Computed values

With PBE, we obtain for Zn$_2$Cd$_4$Se$_3$Te$_3$ [Cm] (-3.6% uniaxial deformation along [010]) a hole effective mass m$_h$* harmonically averaged over directions of 0.126 m_e, an E$_{strain}$ of 6.183 meV/atom and a longitudinal stress in uniaxial tension (+) or compression (−) of -1.728 GPa.
Calculations on tungsten trioxide [Cmcm] (-3% uniaxial deformation along [100]) with PBEsol (remark: doubtful) yield a hole effective mass m$_h$* harmonically averaged over directions of 1.621 m_e.